Sc2As (space group #189) was studied in r²SCAN (remark: doubtful), where its resistivity from phonons at 300 K (in the basal plane) equals 218.0 μΩ cm, its resistivity from phonons at 300 K (along c) equals 96.12 μΩ cm, its electron-phonon coupling constant λ equals 0.755 and its electrons' mean free path at 300 K equals 1.456 nm.
Nb3TiC2Sn2 (space group #156) was studied in r²SCAN, where its resistivity from phonons at 300 K (in the basal plane) equals 15.72 μΩ cm, its resistivity from phonons at 300 K (along c) equals 73.77 μΩ cm, its electron-phonon coupling constant λ equals 0.443 and its electrons' mean free path at 300 K equals 6.474 nm.
BaZnSi (space group P63/mmc) was studied in PBEsol, where its resistivity from phonons at 300 K (in the basal plane) equals 54.20 μΩ cm, its resistivity from phonons at 300 K (along c) equals 149.5 μΩ cm, its electron-phonon coupling constant λ equals 0.302 and its electrons' mean free path at 300 K equals 6.525 nm.
Within r²SCAN, CuNiIn3 (space group #156) is found to have a resistivity from phonons at 300 K (in the basal plane) of 6.239 μΩ cm, a resistivity from phonons at 300 K (along c) of 8.938 μΩ cm, an electron-phonon coupling constant λ of 0.185 and an electrons' mean free path at 300 K of 23.97 nm.